DFT results

In experiments on NaH (Fm-3m), the formation enthalpy is -13.7 kcal/mol (rock-salt, 298 K).
Q: What does MS2 give for B1 sodium hydride (remark: doubtful: it includes the strain energy of another functional's geometry)?
A: The formation enthalpy is -0.30 eV atom⁻¹.